Compound; Space group; Case; Method; Remark; Result
fluorine-passivated germanium (111) surface; -; "reaction H2(g) + F* → H* + HF(g) (exchange with a surface group; the two bonds swap partners) at a surface Ge atom, slab model with a 1.25 nm² lateral cell"; HSE06-D3(BJ)//r²SCAN+rVV10 with a CCSD(T) cluster correction; not checked against measurements; "adsorption energy prior to reaction, negative for binding -0.05 eV; energy change on going from the separated reactants to the separated products -0.03 eV"
LaNiBN; P4/nmm; r2SCAN structure; LAK; -; mean Fermi velocity vF 5.38 ×10⁵ m/s
RuAl; Pm-3m; B trapped at a vacancy of Ru, B next to 7 Ru and 1 Al, one Al atom moved from its own site to a site of Ru, including the vacancy's formation, B taken from B2H6 with release of H2, removed Ru referred to the pure element; PBEsol on rescaled r²SCAN geometries; not checked against measurements; "solution energy without ZPE correction 1.84 eV; solution energy including r2SCAN zero-point energy 1.45 eV"
wurtzite aluminium nitride; P63mc, No. 186; interstitial C atom (C_i); r²SCAN with HSE06 band edges; a lower state may be missing; "maximum stable charge state 4 e; q_min (lowest stable charge state) -2 e"
hydroxylated monoclinic HfO2(-111), with 2.3 terminal OH and 2.3 bridging OH per nm²; -; recoil ejection of OH from the surface, kick along the outward normal to the group OH as a whole, which has 1 O-Hf bond to the surface and whose O lies 0.57 Å below the highest atom, 1.31 nm² cell at 0 K; DFT-r2SCAN; not checked against measurements; rigid separation energy of neutral OH from the surface (no atoms relaxed) 5.96 eV
Σ67 (337)[1-10] symmetric tilt grain boundary in diamond-cubic C; -; -; DFT-r2SCAN; "from thin grains and few k-points, so it can be tenths of an eV off; a lower structure may exist"; "position of the highest occupied level relative to the bulk valence band edge -0.30 eV; lowest empty level relative to the bottom of the bulk conduction band -0.38 eV"
the reaction Ru(PF3)2* → Ru(PF3)* + PF3* on Ru(0001); -; -; optB88-vdW//rev-vdW-DF2; "this method puts whole depositions too far uphill; a bond is so stretched that an adsorbate may be little more than its pieces; a ligand is bound by another atom than usual"; reaction energy relative to isolated adsorbed species, without coadsorbate interactions -0.58 eV
rhombohedral IGZO; R3m, No. 160; Pt substitutional on In (Pt_In), ordered structure, charge state +1, phonon-carrier scattering neglected, defect concentration 1×10²⁰ cm⁻³, directionally averaged; r²SCAN + T-matrix and Boltzmann transport; "this method missed its lab check on dopants that give free carriers; the defect's scattering is probably a little low; the real, disordered material conducts heat much less well"; "lattice contribution to thermal conductivity at 300 K including boundary scattering with Lb = 20 nm 5.38 W m⁻¹ K⁻¹; lattice contribution to thermal conductivity at 300 K including boundary scattering with Lb = 100 nm 9.44 W m⁻¹ K⁻¹; lattice contribution to thermal conductivity at 300 K including boundary scattering with Lb = 1000 nm 15.9 W m⁻¹ K⁻¹"
cubic elemental silicon; Fd-3m, No. 227; arsenic at a substitutional silicon site at the extrinsic stacking fault on the (111) plane, charge state +1; r²SCAN (VASP); not checked against measurements; "E_seg at the site nearest the fault plane, negative for binding 0.018 eV; E_seg at the most stable site near the fault, negative for binding -0.021 eV"
pair of neutral Ti and Au atoms in vacuum; -; Au → Ti (at rest), vs. E_lab, classical scattering on the repulsive part of V(r), lowest state found; scalar-relativistic r²SCAN; not checked against measurements; "nuclear contribution to the stopping cross section at 511 eV 696 eV Å²; nuclear contribution to the stopping cross section at 1534 eV 1340 eV Å²; nuclear contribution to the stopping cross section at 5115 eV 2520 eV Å²; nuclear contribution to the stopping cross section at 15345 eV 4070 eV Å²"
HF-induced splitting of GeH2(OH)-SiH3 (SiGe model cluster) at its Ge–Si bond under aqueous conditions; -; explicit solvation by 3 extra waters, 1 molar etchant, direct channel, not via an adduct; PBE0-D3(BJ)/SMD//B3LYP-D4; "this method missed its lab check; ωB97M-V's barriers for Ge and SiGe are far above those from measured etch rates"; "maximum Gibbs energy rise from the reactants or any minimum to a later transition state at 25 °C 146.4 kJ/mol; log10 of the reaction rate per bond in 1/s from the Eyring equation at 25 °C with 1 M etchant -12.9"
reaction between H3PO4 and Si(OH)3(OSiH3) in aqueous solution giving Si(OH)3(OP(O)(OH)2) and SiH3(OH); -; purely implicit solvation in pure water, undissociated molecules at 1 M; ωB97M-V/SMD//B3LYP-D4; checked against only a few measurements; "Gibbs free energy change for the reaction at 25 °C 12.1 kJ/mol; change in electronic energy on reaction 6.0 kJ/mol"